Simulation summary

diamond cubic Si (Fd-3m), Ge on Si's site next to interstitial N, charge 0, spin 1/2, about Cs symmetry, nucleus: Si with 4 Si at 2.37 to 2.46 Å, 3.31 Å from the atom with the most spin / r2SCAN on HSE06 geometries (remark: the isotropic part lacks core polarization) / isotropic part of the ²⁹Si hyperfine tensor -87.1 MHz / b(²⁹Si) (A∥ = a + 2b) 4.24 MHz